Computed values

Within TASK, interstitial H near SiO<sub>2</sub> on Si-strained Si<sub>0.5</sub>Ge<sub>0.5</sub>(001) (d = 1.1 Å from interface 2 into a-SiO<sub>2</sub>, bonding: 2 Si (q = +1), 1 Si (q = -1)) (remark: one site in one model; its rebonding leaves an atom further out short of a bond; its depth differs with its charge; the same calculation in HSE06 missed its lab check) is found to have a thermodynamic charge-state transition energy (0/-1) from the valence band top of Si<sub>0.5</sub>Ge<sub>0.5</sub> of 0.15 eV.

Within HISS, a Si vacancy near the interface of coherently strained Si<sub>0.5</sub>Ge<sub>0.5</sub> on a Si(001) substrate (2.0 Å from interface 1 into the Si, bonded to 4 Si atoms) (remark: one site in one model; a nearby site is lower; a lower state of another sort isn't counted; the same calculation in HSE06 missed its lab check) is found to have a thermodynamic charge-state transition energy (0/-1) from the valence band top of Si<sub>0.5</sub>Ge<sub>0.5</sub> of 0.39 eV and a thermodynamic charge-state transition energy (-1/-2) from the valence band top of Si<sub>0.5</sub>Ge<sub>0.5</sub> of 0.63 eV.